With RPBE//rev-vdW-DF2, we obtain for the reaction SiFI* → SiI* + F* on Si-terminated C49-TiSi2(021) (axes a < c < b) an activation barrier from the adsorbed reactant of 0.78 eV.
With r2SCAN+rVV10//rev-vdW-DF2, we obtain for *AlHI → *AlI + *H on the Al/Co-terminated CoAl(110) facet (remark: the same calculation in rev-vdW-DF2 missed its lab check; the slab's lower magnetic state isn't used) an activation barrier from the adsorbed reactant of 0.02 eV.
With rev-vdW-DF2, we obtain for the reaction Al(CH3)I2* → AlI2* + CH3* on Al/Sc-terminated Al3Sc(111) (remark: this method missed its lab check) an activation barrier from the adsorbed reactant of 0.99 eV and an energy of the transition state relative to the gas-phase reactant of -1.23 eV.
With rev-vdW-DF2, we obtain for Ta(NH)Cl4(ads) → TaNCl4(ads) + H(ads) on ε-TaN(10-11) (N termination) (remark: this method missed its lab check; a bond is so stretched that an adsorbate may be little more than its pieces; the barrier may be far too high, as the path may not begin at the reactant's lowest pose) an activation barrier from the adsorbed reactant of 1.91 eV.
With rev-vdW-DF2, we obtain for BH3(ads) → BH2(ads) + H(ads) on Ru(0001) at a F precoverage of 11.8 nm⁻² (slab area 1.02 × 10⁻¹⁴ cm² per cell) (remark: this method missed its lab check on clean surfaces' barriers; the barrier may be too high, as the path starts above the reactants' lowest state) an activation barrier from the adsorbed reactant of 1.15 eV, a reverse activation barrier from the separately adsorbed products of 0.67 eV and an energy of the transition state less that on the clean surface, both relative to the gas of 2.44 eV.
With rev-vdW-DF2, we obtain for SiH2OCH(CH2N(CH3)2)(CH3)* → dmap* + SiH2* on Cu(111) (dmap: 1-dimethylamino-2-propoxide) (remark: this method missed its lab check) an activation barrier from the adsorbed reactant of 1.10 eV.
Calculations on the reaction Mo((CH3)3CN)2(C2H5)Cl* → Mo((CH3)3CN)2Cl* + C2H5* on Mo(110) with optB88-vdW//rev-vdW-DF2 (remark: the same calculation in rev-vdW-DF2 missed its lab check; a bond is so stretched that an adsorbate may be little more than its pieces; an earlier saddle may be higher) yield an activation barrier from the adsorbed reactant of 0.25 eV.
Calculations on the surface step cyclo[CCH2CH2CHCHCHCH2CH]* → cyclo[CCH2CHCHCHCHCH2CH]* + H* on the Al-terminated θ-CuAl2(001) surface with optB88-vdW//rev-vdW-DF2 (remark: the same calculation in rev-vdW-DF2 missed its lab check) yield an activation barrier from the adsorbed reactant of 1.26 eV.